Simulation summary

Crystal	Space group	Case	Theory	Remark	Result
Sr3Au4Cu2	C2/m	(110) surface, 8.3 Å film	DFT-PBEsol	-	WF 3.14 eV
Ir3RhAl4	I4/mmm	(100) surface, 10.6 Å film	optB88-vdW	doubtful: it includes the strain energy of another functional's geometry	E_surf 1.89 J/m^2
ThPbI2Br4	No. 9	-	DFT (r2SCAN)	-	directional harmonic mean hole mass ⟨1/mh*⟩⁻¹ 0.773 m₀; max. Γ phonon freq. (computed cell) 196.1 1/cm; mixing enthalpy with respect to P-31c ThPbI6 and P-31c ThPbBr6 2.582 meV/atom
calcium copper arsenide CaCuAs	No. 194	-	DFT-PBEsol	-	mean density of states in a window of roughly ±0.4 eV centred on EF 0.234 states/eV per atom
Yb-Ni-Ga compound YbNiGa	No. 62	(001) surface plane, 3.7-Å-thick slab	DFT-PBEsol	-	mean density of states in a window of roughly ±0.2 eV centred on EF 2.363 states/eV per atom
Co-Cu-Al compound CoCu3Al4	No. 123	(110) surface plane, 6.2-Å-thick slab	r2SCAN+rVV10	-	mean density of states in a window of roughly ±0.2 eV centred on EF 0.255 states/eV per atom; spin polarisation near the Fermi level -5.47 %; highest spin magnetic moment among all atomic sites 1.232 μ_B
Ni-Sn-Bi compound NiSn6Bi	No. 12	(110) surface plane, 17.1-Å-thick slab	hybrid DFT (HSE06)	-	calculated band gap 0.00 eV
zirconium titanium oxide ZrTi7O4	No. 156	-	DFT-PBEsol	-	formation energy per atom -1.89 eV/atom
Hf2CSi	No. 194	(11-20) surface plane, 4.9-Å-thick slab	DFT-PBEsol	-	WF 3.35 eV
chalcopyrite copper aluminium ditelluride	-	Rh substituting for Al (Rh_Al), site fraction 1/8	DFT (r2SCAN)	-	lattice parameter a 6.068 Å; cell length c 11.79 Å; average of the 4 shortest interatomic distances from the doping site 2.565 Å; per-atom volume change ΔV/V0 -1.098 %
Nb2CuCS2	P3m1	W substituting for Nb (3-fold site), 1 in 8	DFT (LDA)	doubtful: it includes the strain energy of another functional's geometry	substitution energy 1.74 eV
Tl2MnSnTe4	I-42m	(100) surface, 8.4 Å film	HISS	not the ground state	E_vac − E_VBM 6.06 eV